Computed values

Crystal & Space group & System & Functional & Remark & E$_{form}$ [eV/atom] \\
\hline
PdFe$_{3}$ & C2/m & - & PW91 & not the ground state; doubtful: it includes the strain energy of another functional's geometry & 0.17 \\
CoRu$_{2}$Cu & P$\bar{6}$m2 & - & DFT-PBE & - & 0.20 \\
ZrSSe & - & sheet & optB88-vdW & - & -1.58 \\
ZrSiC$_{2}$ & Cm & - & DFT-PBE & - & -0.21 \\
α-tin(II) pyrophosphate & - & - & MACE-MPA-0 (machine-learned potential) & - & -2.09 \\
Ta$_{2}$Co$_{12}$P$_{7}$ & P$\bar{6}$ & - & DFT-PBEsol & - & -0.74 \\
Sc$_{2}$AsPO$_{8}$ & I$\bar{4}$m2 & - & DFT-PBE & - & -2.52 \\
YAlN$_{2}$ & R$\bar{3}$m & - & PET-MAD-S 1.6 (machine-learned potential) & - & -1.51 \\